First-principles data

TbFe6Ge6 [Cmcm]; r2SCAN; E_f -0.2 eV per atom
LaScSe3 [Pnma], temperature: 300, grain: 10, mass of: Sc, mass: 102.9; Boltzmann equation in PET-MAD, on a structure that the potential relaxed and DFT didn't, with Sc's mass set to 102.9; mean phonon thermal conductivity for 10 nm grains at 300 K from the Boltzmann transport equation with a machine-learned interatomic potential and a modified mass for one atomic species 0.79 W/(m K)
CoIn4 [Im-3m]; r²SCAN+rVV10; average volume per atom 23 Å³/atom
Hf5VSi4(111) slab [P4/m]; r2SCAN; E_surf 2.2 J/m^2
Th2Cu5Al5 [Pmmm]; r2SCAN; ρ_calc 7.59 g/cm^3; energy relative to the most stable decomposition products -10 meV/atom; energy of cohesion 4.56 eV per atom; D(EF) 0.27 per eV per atom
Co2Ge3O8 [Pmn21]; r2SCAN; E_f -1.6 eV per atom
LiGe3SbTe5 [R3m]; r²SCAN+rVV10; κ_lat along the a axis at 300 K from the phonon Boltzmann equation in r2SCAN 1.26 W/(m K); κ_lat,b (300 K, BTE, r2SCAN) 1.26 W/(m K); c-axis lattice thermal conductivity at 300 K from the Boltzmann transport equation with r2SCAN 0.48 W/(m K); Λ at κ_cum/κL = 0.5 (r2SCAN phonon BTE, 300 K) 6.8 nm; direction-averaged phonon thermal conductivity of the isotopically pure crystal at 300 K from the Boltzmann transport equation with r2SCAN 1.01 W/(m K); four-phonon contribution to the total scattering rate of heat-carrying phonons at 300 K (BTE, r2SCAN) 15.0 %
NaInO2 [R-3m]; an independent-particle absorption spectrum (r²SCAN, shifted to HSE06's gap); calculated energy of the absorption threshold above the fundamental gap 0.49 eV; Δn at 589 nm 0.076; refractive index n (λ = 589 nm) 1.88
C40 TiSi2; linear response in r²SCAN; dimensionless e-ph coupling constant 0.34
Dy2Hg3 [I4/mmm], (110) surface; r2SCAN; work function φ 3.6 eV
GaOF [P41212]; TASK; calculated difference between the minimum direct gap and the fundamental gap with the TASK functional 0.00 eV
rhombohedral Ni3C; r²SCAN, for the best-conducting or the mean polarisation (remark: above a zero of ε1 at 1.98 eV that is too damped to count); lowest plasmon excitation energy (polarization-averaged or polarized along the best-conducting direction) 10.66 eV
Ca2In2S5 [P-3m1], temperature: 300; HSE06+D3; κL along the highest-κL direction (BTE, HSE06, 300 K) 11.16 W/(m K); average lattice thermal conductivity without isotope scattering at 300 K from the Boltzmann transport equation using HSE06 8.23 W/(m K); relative contribution of four-phonon processes to the scattering of heat-carrying modes at 300 K, from the Boltzmann transport equation with HSE06 11.8 %; phonon mean free path at which the normalized cumulative κL reaches 0.5 (BTE with HSE06, T = 300 K) 40.6 nm; aa component of the lattice thermal conductivity tensor at 300 K (phonon Boltzmann equation, DFT-HSE06) 11.16 W/(m K); phononic thermal conductivity κph parallel to the crystallographic b axis at 300 K from the BTE at the HSE06 level 11.16 W/(m K)
AgCu2PS4 [Pmn21]; r²SCAN+rVV10; K0 82 GPa
ZnAl2GeN4 [Pmn21], carriers: both; PBEsol, with HSE06's band energies; mobility of electrons along the most favourable axis, calculated with full matrix elements 840 cm2/V·s; n-type weighted mobility μn(md*/m0)^(3/2) 110 cm2/V·s; electron transport relaxation time τe 120 fs; n-type Seebeck coefficient magnitude predicted by that model for 10¹⁸ carriers/cm³ 290 μV/K; acoustic phonon contribution to electron resistivity (to the nearest 5%) 25 %; m*_DOS (electrons, HSE06 bands) 0.27 m₀
Mg3HgTe4 [I-42m]; TASK; calculated difference between the minimum direct gap and the fundamental gap with the TASK functional 0.00 eV